crystal & space group & system & functional & WF [eV] & observed \\
\hline
Fe$_4$Pt$_5$Ni(110) surface & P4/mmm & film 7.6 angstroms in thickness & DFT-PBEsol & 5.13 & - \\
Ta$_2$Nb(10$\bar{1}$0) surface & P$\bar{3}$m1 & film 16.1 angstroms in thickness & DFT-r2SCAN & 3.86 & - \\
Nb$_2$SC MAX phase(11$\bar{2}$0) surface & - & film 8.2 angstroms in thickness & DFT-r2SCAN & 4.03 & - \\
ZrTiAg & - & (100) surface slab, ≈9 Å thick, Ag → Hg substitution at the outermost Ag sites & DFT-HSE06 & 3.61 & - \\
La$_3$Pd$_2$Sn$_4$(010) surface & C2/m & film 7.0 angstroms in thickness & vdW-DF-cx & 3.39 & - \\
HfGe$_2$ & - & (100) surface slab, ≈8 Å thick, Ge → Si substitution at the outermost Ge sites & optB88-vdW & 4.73 & - \\
PdAuIn$_4$(101) surface & P4/mmm & film 14.9 angstroms in thickness & DFT-PBEsol & 4.11 & - \\
Zr$_4$GeC$_2$S(11$\bar{2}$0) surface & P$\bar{6}$m2 & film 8.4 angstroms in thickness & DFT-HSE06 & 3.15 & - \\
Au(0001) surface & R$\bar{3}$m & film 21.4 angstroms in thickness & DFT-HSE06 & 5.15 & Au (fcc (A1), Fm-3m): work function = 4.9 eV \\
CaPdCuGa$_2$(100) surface & I$\bar{4}$m2 & film 8.5 angstroms in thickness & DFT-PBEsol & 3.85 & - \\
NbIr$_2$Cu(100) surface & I4/mmm & film 7.9 angstroms in thickness & DFT-HSE06 & 4.47 & - \\
CoCu(10$\bar{1}$1) surface & R$\bar{3}$m & film 8.5 angstroms in thickness & HISS & 4.47 & - \\